orthorhombic rhodium monosilicide [Pnma], Cl interstitial (Cl<sub>i</sub>), lowest-energy site, Cl referenced to gas-phase Cl<sub>2</sub> / r²SCAN+rVV10 on rescaled r²SCAN geometries (remark: not checked against measurements) / E<sub>sol</sub> (no ZPE) 4.88 eV / solution energy E<sub>sol</sub> with r²SCAN ZPE 4.91 eV
polar orthorhombic hafnium(IV) oxide [Pca2<sub>1</sub>], In incorporated on the Hf sublattice (In<sub>Hf</sub>), total magnetic moment 1 μB for q = 0 and 0 μB for q = -1 / HSE (remark: the same atoms are lower as another defect; from an extrapolated curve; such barriers missed their lab check, and real ones can be far lower) / height of the crossing point above the initial-state minimum in the configuration coordinate diagram, hole capture at q = -1 0.04 eV / hole capture barrier from Marcus theory (initial charge state -1) 0.07 eV
S-on-O substitution near the interface between an amorphous HfO<sub>2</sub> overlayer and a MoS<sub>2</sub> monolayer, 0.9 Å from interface 2 in a-HfO<sub>2</sub>, coordinated by 3 Hf / TASK (remark: one site in one model; shallow levels aren't counted; a nearby site is lower; a lower state of another sort isn't counted; includes a wider rearrangement of the stack; a more oxidized form may be more stable) / stable charge state with the Fermi level at the VBM of monolayer MoS<sub>2</sub> 6 e / stable defect charge at E<sub>C</sub> − E<sub>F</sub> = 0 in 1L MoS<sub>2</sub> 0.00 e
a-Al<sub>2</sub>O<sub>3</sub> (7.2 OH/nm²), band of the O-H stretch of weakly hydrogen-bonded OH bonded to Al (one mode per cell) at the reacting site after the step O-H* + HfCl4 → O-HfCl3* + HCl, 1.1 nm² surface cell / r²SCAN+rVV10 (remark: such values missed their lab check in r2SCAN+rVV10; one small patch, and a learned potential made the glass; other bonds also changed, which the equation doesn't show; the product may have lower forms) / harmonic vibrational frequency 3833 cm⁻¹ / harmonic vibrational frequency upon H-to-D isotopic substitution 2793 cm⁻¹
S diffusion along the (10-11)[1-210] symmetric tilt grain boundary in hcp Ru / r²SCAN (remark: this method missed its lab check) / substitutional S energy relative to the most stable S site there 0.00 eV / energy of substitutional S paired with an Ru-site vacancy, relative to the lowest-energy S state there 1.15 eV / S interstitial(cy) energy relative to the S ground-state configuration there 1.10 eV
excess K atom in non-crystalline TaC, relaxed from the largest voids, site-averaged / r²SCAN (remark: a learned potential made the glass) / q<sub>Bader</sub>(K) at the energy minimum 0.63 e / V<sub>B</sub>(K), relaxed site 14.1 Å³ / local magnetic moment of K in the relaxed position 0 μ_B / d<sub>NN</sub> of K at its relaxed site 2.55 Å
gaseous Zn(NHtBu), name: (tert-butylamido)zinc / binary-encounter-Bethe (BEB) theory on G0W0 levels//ωB97X-D3(BJ) (remark: not checked against measurements) / electron ionization (EI) cross-section peak energy 76 eV
grain boundary diffusion of Bi along the Σ5 (310)[001] symmetric tilt grain boundary in fcc Rh / r²SCAN (remark: this method missed its lab check) / E<sub>m</sub>(Bi_Rh–V_Rh) along [001] 1.68 eV / E<sub>m</sub>(Bi_Rh–V_Rh) along [1-30] 1.78 eV
pristine MgO (100) facet, C atom (in C5HF6O2; bonded to H and 2 C) of reacted hexafluoroacetylacetone (enol) (split into C5HF6O2 (on Mg) and H (on O)), surface coverage 0.71 nm⁻² / PBEsol ΔSCF on r²SCAN+rVV10 geometries (remark: not checked against measurements; other products may be lower; less sure, as electrons probably drifted into a level that the hole pulls down) / C 1s binding energy shift vs. C bound to H and 2 C in gaseous hexafluoroacetylacetone -2.31 eV
amorphous In-Zn oxide (In:Zn = 1:3), O atom (bonded to 1 In and 3 Zn; 3.39 Å from the defect) at an O vacancy holding one H (charge -1; as H on metal; the missing O was bonded to 1 In and 3 Zn; nearest metals Zn at 1.9 Å, Zn at 2.0 Å, Zn at 2.1 Å, In at 2.2 Å and Zn at 3.1 Å) / r²SCAN (remark: such values missed their lab check; a learned potential made the glass; it may ionize in a larger cell; metals trap two of the electrons, and in HSE06 such forms are almost never as stable as charge +1; the sign means little, as η is near 1) / ¹⁷O quadrupolar coupling constant C_Q -2.03 MHz / quadrupolar asymmetry parameter η<sub>Q</sub> 0.92
amorphous ternary oxide containing gallium and zinc in a mole ratio of 5 to 1, O atom (neighbours Ga at 1.82 Å (which has 4 O), Zn at 1.91 Å (4 O), Ga at 1.92 Å (5 O)), non-defective cell, melt-quench realization 4, spectrum broadened by 1 eV, photon energies calibrated using the experimental ZnO peak / r²SCAN with half a core hole (remark: not checked against measurements; a learned potential made the glass) / cross section at the 1st of 5 maxima in the O K-edge NEXAFS spectrum 0.99 Mb / O K-edge absorption cross section at the 2nd of 5 peaks 1.05 Mb / σ<sub>peak</sub> (O K-edge XAS, peak 3 of 5) 0.96 Mb / oxygen K-edge X-ray absorption cross section at peak 4 of 5 0.89 Mb / oxygen K-edge X-ray absorption cross section at peak 5 of 5 0.55 Mb
Si3N4 on the polar faces of GaN, Si atom (bonded to 3 N at 1.77 to 1.85 Å; 0.0 Å from the defect's centre; 5.2 Å into the amorphous Si3N4 from the interface at the N face (000-1) of GaN) at a Si dangling bond (backed by three N) (charge -1; 5.2 Å into the amorphous Si3N4 from the interface at the N face (000-1) of GaN) in a stack / r²SCAN ΔSCF on HSE06 geometries (remark: atoms' shifts narrowly missed their lab check; one small model of the interface; the frozen core made Si's shifts 12% too large in test molecules) / change in the same atom's Si 2p binding energy on introducing the defect -1.85 eV
the reaction Ni(iPr-amd)2* → Ni(iPr-amd)* + iPr-amd* on Al-terminated NiAl(100), iPr-amd: N,N'-diisopropylacetamidinate / RPBE//rev-vdW-DF2 (remark: an adsorbed state has a lower form, perhaps behind a barrier; the path may rise further; only an estimate, as no saddle converged; the reactant is unbound in this method, so this means little) / activation barrier relative to the adsorbed reactant 0.34 eV
amorphous InGaZnO<sub>4</sub> with a low mass density of 5.53 g cm⁻³, O atom (neighbours Ga at 1.82 Å (which has 4 O), Ga at 1.89 Å (4 O), Zn at 1.97 Å (4 O)), non-defective cell, melt-quench realization 7, spectrum broadened by 1 eV, photon energies calibrated using the experimental ZnO peak / r²SCAN with half a core hole (remark: not checked against measurements; a learned potential made the glass) / σ<sub>peak</sub> of the O K-edge absorption (single peak) 1.60 Mb
hexagonal AlNTi<sub>2</sub> [P6<sub>3</sub>/mmc], Cd<sub>i</sub> diffusion / optB86b-vdW on r²SCAN geometries (remark: not checked against measurements) / barrier to migration parallel to the (001) plane 0.28 eV / E<sub>m</sub> (3D), upper bound 10.80 eV / formation energy of the highest transition state for Cd migration, referenced to bulk Cd 3.24 eV
near-interface O interstitial in the m-HfO<sub>2</sub>(001)/a-SiO<sub>2</sub> stack, 2.1 Å into the monoclinic HfO2 from interface 1, bonded to 1 O at charge +2, bonded to 1 Hf + 2 Si at charge -2 / HISS (remark: one site in one model; includes a wider rearrangement of the stack; the defect moves or rebonds away from this site; not converged with the cell's size; the same calculation in HSE06 missed its lab check) / trap level E<sub>t</sub>(0/-2) above E<sub>V</sub> of monoclinic HfO<sub>2</sub> 2.85 eV